| Crystal | System | Method | Remark | Energy of the reaction-path end point relative to the neutral dangling bond and HF at infinite separation [eV] |
|---|---|---|---|---|
| three-coordinate Ge site (all three neighbors Si) close to the interface in SiO2-covered unstrained Si0.75Ge0.25(001) | 0.5 Å into the Si0.75Ge0.25 from interface 2, total charge 0, reaction: Ge• + HF → Ge-F + H | HSE06 | one path at one site in one model; the released atom ends up bonded, not free; the products have a lower arrangement; not checked against measurements | 0.08 |